First-principles data

When Y$_{3}$Ni$_{3}$Si (C2/m) is calculated with r2SCAN, the optical reflectivity R at 450 nm is 51 %, the optical reflectivity R at 550 nm is 55 %, the optical reflectivity R at 633 nm is 56 % and the optical reflectivity R at 650 nm is 56 %. When Y2InSn (P4/mmm) is calculated with r2SCAN, the interband ε$_{2}$ averaged over 800–2500 nm is 26. When HfPd$_{5}$As (P4/mmm) is calculated with r2SCAN, the minimum Pd–As interatomic distance is 2.53 Å, the minimum Hf–Pd interatomic distance is 2.82 Å and the Pd–Pd nearest-neighbor distance is 2.82 Å. When Nb$_{5}$Si$_{4}$ (P4$_{1}$2$_{1}$2) is calculated with r2SCAN, the ρ × λ (worst axis) is 29.4 ×10⁻¹⁶ Ω m². When spinel MgCo$_{2}$O$_{4}$ is calculated with r²SCAN+U, the splitting of the top two valence bands is 0.00 eV. When Sc2Cu2Sb (P4/mbm) is calculated with r2SCAN, the unscreened intraband plasma energy is 3.05 eV, the unscreened plasma energy (minimum over polarisation directions) is 2.36 eV, the lowest volume plasmon energy E$_{p}$ is 14.82 eV, the solar absorptance α$_{s}$ (opaque) is 44 %, the visible light transmittance of a 10 nm film is 23 % and the spectral width of the hyperbolic regime is 0.00 eV. When MgSO4·5H2O (P-1) is calculated with r²SCAN+rVV10, the electron DOS effective mass is 0.51 m_0, the effective conduction band density of states (300 K) is 9.2e+18 cm^-3, the CB1–CB2 separation is 1.46 eV, the m$_{h}$* is 48 m_0, the effective hole mass for density of states calculations is 20 m_0 and the N$_{v}$ at 300 K is 2.2e+21 cm^-3. We ran r2SCAN on Ti$_{2}$Co$_{2}$BiSb (Pm) and found that its effective mass of electrons is 2.00 m_0. We ran r2SCAN on Mg$_{2}$Co$_{2}$Si (P4/mbm) and found that its Drude plasma frequency is 1.82 eV, its RMS Fermi velocity is 1.62 ×10⁵ m/s, its ρλ is 27.8 ×10⁻¹⁶ Ω m², its minimum plasma energy ħω_p is 1.43 eV, its maximum plasma frequency is 1.98 eV and its ρλ product along the best axis is 23.2 ×10⁻¹⁶ Ω m². We ran r2SCAN on La2Mg4NiAg (Amm2) and found that its imaginary dielectric function ε$_{2}$ (interband only) at 0.5 eV is 65, its imaginary dielectric function ε$_{2}$ (interband only) at 0.75 eV is 47, its imaginary dielectric function ε$_{2}$ (interband only) at 1 eV is 30, its imaginary dielectric function ε$_{2}$ (interband only) at 1.25 eV is 25, its imaginary dielectric function ε$_{2}$ (interband only) at 1.5 eV is 31 and its imaginary dielectric function ε$_{2}$ (interband only) at 2 eV is 22. When BaMgPdSn$_{2}$ (P4/nmm) is calculated with r2SCAN, the unscreened intraband plasma energy is 4.16 eV, the unscreened plasma energy (minimum over polarisation directions) is 2.97 eV, the lowest volume plasmon energy E$_{p}$ is 11.18 eV, the solar absorptance α$_{s}$ (opaque) is 45 %, the visible light transmittance of a 10 nm film is 38 % and the spectral width of the hyperbolic regime is 0.00 eV. We ran r²SCAN shifted to the HSE06 gap on Cu$_{2}$In$_{2}$SeS$_{3}$ (C2) and found that its index of refraction at 589 nm approximately perpendicular to the bc-plane is 2.88, its 589 nm refractive index for polarization 5° off the c-axis is 2.94 and its RI at 589 nm (along b) is 2.95. We ran r2SCAN on ZrV$_{4}$Mn$_{5}$ (P4/mmm) and found that its computed band gap is 0.0 eV. We ran r²SCAN shifted to the HSE06 gap on K$_{3}$V$_{5}$S$_{10}$ (P1) and found that its refractive index n (λ → ∞) is 3.30, its high-frequency dielectric constant ε$_{∞}$ is 10.9, its optical constant n at 589 nm is 1.97, its static electronic birefringence is 1.304, its optical birefringence at 589 nm is 0.582 and its direct absorption onset at α = 1 μm⁻¹ is 0.83 eV. We ran r2SCAN on Y3TaB7 (Cmcm) and found that its Drude plasma frequency is 2.37 eV, its RMS Fermi velocity is 2.91 ×10⁵ m/s, its ρλ is 29.0 ×10⁻¹⁶ Ω m², its minimum plasma energy ħω_p is 1.73 eV, its maximum plasma frequency is 3.10 eV and its ρλ product along the best axis is 17.8 ×10⁻¹⁶ Ω m². When CaLa$_{2}$Bi$_{3}$ (Immm) is calculated with r²SCAN+rVV10, the Ca 3d projected DOS at the Fermi level (states/eV per Ca atom) is 0.32, the La 5d projected DOS at the Fermi level (states/eV per La atom) is 0.27, the La 4f projected DOS at the Fermi level (states/eV per La atom) is 0.15, the Bi 6s projected DOS at the Fermi level (states/eV per Bi atom) is 0.004 and the Bi 6p projected DOS at the Fermi level (states/eV per Bi atom) is 1.03.